Task: estimate the r²SCAN result for the ordered Mg0.5Cd0.5Se0.375S0.625(201) surface in P-4m2 (remark: may be polar).
Answer: surface energy 0.56 J m⁻²

Q: What does r²SCAN give for LiMgRuAl in F-43m?
A: The V/N is 14.4 Å3/atom.

Q: What does r2SCAN-L give for Ru4GaAl4Ge in Pmma?
A: The calculated density is 7.88 g/cm3 and the DOS at the Fermi level is 0.31 per eV per atom.

Q: What does r2SCAN+rVV10 give for Ba3GaSb3 in Cmce?
A: The magnetization M is 0.00 Bohr magnetons per atom.

Task: estimate the r²SCAN result for the La8LuSc7SbAsSe12S8Br2(10-2) surface in P1.
Answer: surface energy 0.64 J m⁻²

Task: estimate the r²SCAN result for the Ti2BeAl(110) surface in P4/mmm.
Answer: electron work function 3.91 eV

Task: estimate the HSE result for Al2Cr3O12 in Pbcn.
Answer: calculated electronic band gap 3.78 eV

Q: What does r²SCAN give for BaTi30Mo6N39 in P-31m?
A: The magnetization M is 0.00 Bohr magnetons per atom.

Q: What does r²SCAN give for PdCrO4 in Cmmm?
A: The B0 is 249 GPa.

Q: What does r²SCAN give for TiWN2 in Imm2?
A: The V/N is 9.8 Å3/atom.

Task: estimate the DFT-LDA result for BaGeC in Cmcm.
Answer: magnetization M 0.00 Bohr magnetons per atom

Q: What does r²SCAN give for the MgAl2GeP4(210) surface in Pmn21?
A: The surface energy is 0.82 J m⁻².